{"formula": "intermetallic PdAu8 (110)", "sg": "I4/mmm, No. 139", "case": "12.2 Å thick film", "xc": "DFT-r2SCAN", "remark": "doubtful", "density of states within about 0.2 eV of the Fermi energy [states/eV per atom]": 0.254}
{"formula": "Cd2OS", "sg": "P3m1, No. 156", "case": "V_Cd^0 center (next to 1 O), cell size N_atoms = 36", "xc": "DFT-r2SCAN", "remark": "doubtful: the result may have an error that comes from the set-up or the analysis", "mean outward relaxation of the nearest neighbours around the defect [Å]": 0.204}